DFT results

1. GaRh4Ge3(02-21) slab (R3, #146): RPA, on RPBE's structures OH adsorption energy (RPA) -0.43 eV, RPA adsorption energy of O 0.14 eV, adsorption energy difference (O minus OH) in the random phase approximation 0.58 eV
2. CrB-type YGe (Cmcm), dilute Sb solute: r²SCAN E_sol(Sb) -0.62 eV, ΔH_sol(Sb) at saturation 0.96 eV, relaxation volume of the Sb solute 9.2 Å3
3. Hf4BN3(100) slab (Pm-3m, #221): r²SCAN ΔE_ads of undissociated N2 at the r²SCAN level -0.38 eV
4. TiCuSi (Pnma), (210) surface: RPBE (remark: on (210), N next to Ti, H to Si and Ti) E_a(NH3(g) dissociative adsorption, RPBE) 0.28 eV, RPBE energy barrier for NH3 dissociation from the molecularly adsorbed state 1.20 eV, E_TS for NH3 dissociation in RPBE 0.284 eV
5. BiGe4Te5 (Immm, #71): r²SCAN+rVV10 mass density 6.86 g/cm³, energy relative to the most stable decomposition products 121 meV per atom, cohesive energy (E_coh) 3.13 eV atom⁻¹, DOS at the Fermi level 0.37 per eV per atom
6. Sr2CuB2O6 (P21/c, #14): r²SCAN+U (remark: the magnetic order is undecided) largest atomic magnetic moment 0.68 μB, J_s 0.09 T, FM stabilisation energy against the most favourable competing order 0.0 meV per magnetic atom
7. SnCdCu2Te2S2(001) slab (Fmm2, #42): r²SCAN (remark: on the second side of (001), nearest to Cu and S) activation barrier E_a for dissociative adsorption of H2(g) calculated with the r2SCAN functional 1.504 eV, r2SCAN final-state (FS) energy of H2 split into neighbouring adsorbates 1.44 eV, energy of the H2 dissociation transition state with the r2SCAN functional 1.50 eV
8. AlCaNaF6 (P-31c, #163): r²SCAN G 36 GPa, Young's modulus 92 GPa
9. K2Rb2OI2 (I4/mmm, #139): r²SCAN+rVV10 formation energy -1.53 eV atom⁻¹
10. RaTaO2N (P4/mmm), (201) surface: r²SCAN+rVV10 surface energy σ 1.12 J m-2
11. LuIn31Se32S16 (Cm): HSEsol formation energy -0.64 eV atom⁻¹
12. VErO4 (I41/a, #88): HSE06 (remark: 4f levels left out) calculated E_g^dir 4.27 eV, calculated band gap in the presence of spin-orbit coupling 4.26 eV
13. Ti8CN2 (C2/m), (001) surface: RPBE RPBE-calculated chlorine adsorption energy ΔE_Cl* -2.716 eV
14. Bi4Y5Te (I4/m, #87): r²SCAN+rVV10 incompressibility 62 GPa
15. NiCo8 (I4/mmm, #139): r²SCAN ΔE for the lowest-energy site swap of two unlike atoms 0.03 eV
16. BaTeS3(100) slab (Pnma, #62): r²SCAN surface energy σ 0.26 J m-2
17. La3NI3 (I4132): r²SCAN+rVV10 G 25 GPa, Young's modulus 64 GPa
18. Ag2PdPt3S8 (P2/m): the study of doping limits (r²SCAN+rVV10, against HSE06's band edges) n-type doping limit below the conduction band minimum -0.76 eV, p-type doping limit above the VBM 0.01 eV
19. Sr5Mn5O13 (P4/m): r²SCAN+U G 86 GPa, Young's modulus 213 GPa
20. Sc2AsSe(10-11) slab (P63/mmc, #194): PBEsol surface energy σ 1.10 J m-2
21. FeMnB(110) slab (C2/m, #12): r²SCAN work function 4.81 eV
22. Co3Mo2Si(20-23) slab (P63/mmc, #194), treated as non-magnetic: PBEsol surface energy σ 3.21 J m-2
23. stannite HgCu2GeTe4, compare: mixture: LDA volume in the local-density approximation 27.09 Å³ per atom, E_f (LDA) -0.071 eV atom⁻¹
24. RbGd2AgS4 (Cmcm), (130) surface: r²SCAN+rVV10 IP 4.88 eV
25. GdMg2Rh (Cmcm): r²SCAN V/N 21.6 Å³ per atom
26. wolframite-type MoMnO4: r²SCAN+U+rVV10 effective hole mass m_h* along the direction of smallest mass 2.31 mₑ, maximum eigenvalue of the hole effective-mass tensor 33.41 mₑ, splitting between the spin-up and spin-down valence band maxima 0.00 eV, vertical energy spacing from the valence band edge to the next band below 0.18 eV
27. Nb2O3(31-1) slab (C2/c, #15): r²SCAN work function 4.05 eV
28. PbAlO(BO3) (Pnma), face: (0 1 2): a search for surface states (r²SCAN) calculated energy range of the band gap covered by surface states 0.01 eV, calculated extension of filled surface states into the gap from the valence band edge 0.00 eV, calculated extent of unoccupied surface states into the band gap 0.01 eV
29. AcSb (Fm-3m): HSE06 total magnetic moment per atom 0.00 Bohr magnetons per atom
30. RuHoGe(101) slab (Pnma, #62): RPBE RPBE-calculated carbon adsorption energy ΔE_C* 1.56 eV
31. SnCa3Se4(0001) slab (R-3m, #166): r²SCAN+rVV10 (remark: may be polar) surface energy σ 1.77 J m-2
32. AlHg2CuSe4(102) slab (I-4, #82): HSE06, as a correction to r²SCAN+rVV10 HSE06 depth of the valence band maximum below the vacuum level 5.78 eV, HSE06 electron affinity 4.91 eV